Q: What does HSE give for RbCdSbBr2Cl4 (C2) (remark: doubtful: it includes the strain energy of another functional's geometry)?
A: The excess enthalpy over a mechanical mixture of P312 RbCdSbCl$_{6}$ and P312 RbCdSbBr$_{6}$ is 0.025 meV atom⁻¹.